formula & symmetry & functional & result \\
\hline
LaAuZn$_{2}$ & Cmcm, #63 & r2SCAN meta-GGA & plasma frequency 3.92 eV; rms Fermi velocity 4.70 ×10⁵ m/s; resistivity times mean free path 16.2 ×10⁻¹⁶ Ω m²; lowest plasma frequency 3.49 eV; highest plasma frequency 4.43 eV; resistivity times mean free path along best axis 13.6 ×10⁻¹⁶ Ω m² \\
Sc$_{2}$MgAl & Fm$\bar{3}$m, #225 & r2SCAN meta-GGA & plasma frequency 3.32 eV; rms Fermi velocity 3.78 ×10⁵ m/s; resistivity times mean free path 17.6 ×10⁻¹⁶ Ω m² \\
CaCu$_{2}$Si$_{2}$ & P4/nmm, #129 & r2SCAN meta-GGA & plasma frequency 5.97 eV; rms Fermi velocity 8.14 ×10⁵ m/s; resistivity times mean free path 11.5 ×10⁻¹⁶ Ω m²; lowest plasma frequency 5.43 eV; highest plasma frequency 6.23 eV; resistivity times mean free path along best axis 10.4 ×10⁻¹⁶ Ω m² \\
Ca$_{2}$MnPd$_{3}$As$_{4}$ & P$\bar{4}$m2, #115 & r2SCAN meta-GGA & plasma frequency 2.55 eV; rms Fermi velocity 3.46 ×10⁵ m/s; resistivity times mean free path 29.5 ×10⁻¹⁶ Ω m²; lowest plasma frequency 1.63 eV; highest plasma frequency 2.91 eV; resistivity times mean free path along best axis 23.2 ×10⁻¹⁶ Ω m² \\
BiScS$_{2}$ & P3m1, #156 & r2SCAN+rVV10 & plasma frequency 4.27 eV; rms Fermi velocity 10.6 ×10⁵ m/s; resistivity times mean free path 28.8 ×10⁻¹⁶ Ω m²; lowest plasma frequency 0.34 eV; highest plasma frequency 5.22 eV; resistivity times mean free path along best axis 19.3 ×10⁻¹⁶ Ω m² \\
La$_{6}$Au$_{5}$In & Immm, #71 & r2SCAN meta-GGA & plasma frequency 3.66 eV; rms Fermi velocity 4.40 ×10⁵ m/s; resistivity times mean free path 17.6 ×10⁻¹⁶ Ω m²; lowest plasma frequency 3.40 eV; highest plasma frequency 3.95 eV; resistivity times mean free path along best axis 14.9 ×10⁻¹⁶ Ω m² \\
RhPt$_{3}$Al & Cmcm, #63 & r2SCAN meta-GGA & plasma frequency 3.98 eV; rms Fermi velocity 3.40 ×10⁵ m/s; resistivity times mean free path 11.8 ×10⁻¹⁶ Ω m²; lowest plasma frequency 2.20 eV; highest plasma frequency 4.66 eV; resistivity times mean free path along best axis 8.54 ×10⁻¹⁶ Ω m² \\
Sr$_{3}$Pd$_{2}$Ag$_{7}$ & R$\bar{3}$m, #166 & r2SCAN meta-GGA & plasma frequency 4.39 eV; rms Fermi velocity 5.98 ×10⁵ m/s; resistivity times mean free path 16.8 ×10⁻¹⁶ Ω m²; lowest plasma frequency 4.29 eV; highest plasma frequency 4.43 eV; resistivity times mean free path along best axis 16.7 ×10⁻¹⁶ Ω m² \\
Hf$_{5}$GaSn$_{3}$ & P6$_{3}$/mcm, #193 & r2SCAN meta-GGA & plasma frequency 2.93 eV; rms Fermi velocity 3.59 ×10⁵ m/s; resistivity times mean free path 22.4 ×10⁻¹⁶ Ω m²; lowest plasma frequency 2.36 eV; highest plasma frequency 3.82 eV; resistivity times mean free path along best axis 15.4 ×10⁻¹⁶ Ω m² \\
Y$_{2}$ZrP$_{3}$ & I4/mmm, #139 & r2SCAN meta-GGA & plasma frequency 4.31 eV; rms Fermi velocity 7.79 ×10⁵ m/s; resistivity times mean free path 20.9 ×10⁻¹⁶ Ω m²; lowest plasma frequency 4.28 eV; highest plasma frequency 4.38 eV; resistivity times mean free path along best axis 20.8 ×10⁻¹⁶ Ω m² \\
V$_{6}$MnFe$_{5}$ & Immm, #71 & r2SCAN meta-GGA & plasma frequency 4.29 eV; rms Fermi velocity 3.74 ×10⁵ m/s; resistivity times mean free path 10.6 ×10⁻¹⁶ Ω m²; lowest plasma frequency 4.19 eV; highest plasma frequency 4.43 eV; resistivity times mean free path along best axis 10.0 ×10⁻¹⁶ Ω m² \\
Zr$_{2}$Se$_{2}$S & C2/m, #12 & r2SCAN meta-GGA & plasma frequency 3.76 eV; rms Fermi velocity 4.87 ×10⁵ m/s; resistivity times mean free path 18.2 ×10⁻¹⁶ Ω m²; lowest plasma frequency 2.94 eV; highest plasma frequency 4.14 eV; resistivity times mean free path along best axis 16.0 ×10⁻¹⁶ Ω m² \\
WTcIr$_{2}$ & Cmcm, #63 & r2SCAN meta-GGA & plasma frequency 5.21 eV; rms Fermi velocity 5.51 ×10⁵ m/s; resistivity times mean free path 10.8 ×10⁻¹⁶ Ω m²; lowest plasma frequency 4.49 eV; highest plasma frequency 6.10 eV; resistivity times mean free path along best axis 8.12 ×10⁻¹⁶ Ω m² \\
Rh$_{2}$In$_{3}$ & Immm, #71 & r2SCAN meta-GGA & plasma frequency 5.70 eV; rms Fermi velocity 7.82 ×10⁵ m/s; resistivity times mean free path 12.5 ×10⁻¹⁶ Ω m²; lowest plasma frequency 4.42 eV; highest plasma frequency 6.55 eV; resistivity times mean free path along best axis 9.15 ×10⁻¹⁶ Ω m² \\
Rh$_{2}$IrZn$_{8}$ & Immm, #71 & r2SCAN meta-GGA & plasma frequency 4.77 eV; rms Fermi velocity 7.13 ×10⁵ m/s; resistivity times mean free path 16.0 ×10⁻¹⁶ Ω m²; lowest plasma frequency 3.25 eV; highest plasma frequency 6.33 eV; resistivity times mean free path along best axis 9.15 ×10⁻¹⁶ Ω m² \\
Hf2ZrCu6 & P6/mmm & r2SCAN meta-GGA & plasma frequency 4.35 eV; rms Fermi velocity 5.31 ×10⁵ m/s; resistivity times mean free path 14.6 ×10⁻¹⁶ Ω m²; lowest plasma frequency 4.20 eV; highest plasma frequency 4.63 eV; resistivity times mean free path along best axis 12.4 ×10⁻¹⁶ Ω m² \\
1T-SiTe$_{2}$ & - & r2SCAN+rVV10 & plasma frequency 3.43 eV; rms Fermi velocity 4.89 ×10⁵ m/s; resistivity times mean free path 23.3 ×10⁻¹⁶ Ω m²; lowest plasma frequency 1.66 eV; highest plasma frequency 4.04 eV; resistivity times mean free path along best axis 17.0 ×10⁻¹⁶ Ω m² \\
Eu$_{2}$NH & R$\bar{3}$m, #166 & r2SCAN meta-GGA & plasma frequency 1.30 eV; rms Fermi velocity 1.12 ×10⁵ m/s; resistivity times mean free path 42.3 ×10⁻¹⁶ Ω m²; lowest plasma frequency 0.89 eV; highest plasma frequency 1.46 eV; resistivity times mean free path along best axis 35.1 ×10⁻¹⁶ Ω m² \\
Zr$_{3}$CoIr & C2/m, #12 & r2SCAN meta-GGA & plasma frequency 2.51 eV; rms Fermi velocity 2.27 ×10⁵ m/s; resistivity times mean free path 19.6 ×10⁻¹⁶ Ω m²; lowest plasma frequency 2.28 eV; highest plasma frequency 2.65 eV; resistivity times mean free path along best axis 17.6 ×10⁻¹⁶ Ω m² \\
Mg$_{5}$Ag$_{4}$ & P6$_{3}$/mcm, #193 & r2SCAN meta-GGA & plasma frequency 5.32 eV; rms Fermi velocity 9.19 ×10⁵ m/s; resistivity times mean free path 17.0 ×10⁻¹⁶ Ω m²; lowest plasma frequency 5.28 eV; highest plasma frequency 5.40 eV; resistivity times mean free path along best axis 15.9 ×10⁻¹⁶ Ω m² \\
sudburyite (PdSb) & P63/mmc & r2SCAN meta-GGA & plasma frequency 6.96 eV; rms Fermi velocity 9.72 ×10⁵ m/s; resistivity times mean free path 10.4 ×10⁻¹⁶ Ω m²; lowest plasma frequency 6.89 eV; highest plasma frequency 7.08 eV; resistivity times mean free path along best axis 10.3 ×10⁻¹⁶ Ω m² \\
Pt2AuAl4 & C2/m & r2SCAN meta-GGA & plasma frequency 6.40 eV; rms Fermi velocity 9.38 ×10⁵ m/s; resistivity times mean free path 11.9 ×10⁻¹⁶ Ω m²; lowest plasma frequency 3.77 eV; highest plasma frequency 8.10 eV; resistivity times mean free path along best axis 8.06 ×10⁻¹⁶ Ω m² \\
MgPd$_{6}$Pt & P4/mmm, #123 & r2SCAN meta-GGA & plasma frequency 4.63 eV; rms Fermi velocity 3.00 ×10⁵ m/s; resistivity times mean free path 8.78 ×10⁻¹⁶ Ω m²; lowest plasma frequency 4.60 eV; highest plasma frequency 4.65 eV; resistivity times mean free path along best axis 8.49 ×10⁻¹⁶ Ω m² \\
YTi$_{2}$O$_{5}$ & Pmmn, #59 & r2SCAN+U & plasma frequency 0.91 eV; rms Fermi velocity 1.18 ×10⁵ m/s; resistivity times mean free path 81.0 ×10⁻¹⁶ Ω m²; lowest plasma frequency 0.13 eV; highest plasma frequency 1.41 eV; resistivity times mean free path along best axis 37.7 ×10⁻¹⁶ Ω m² \\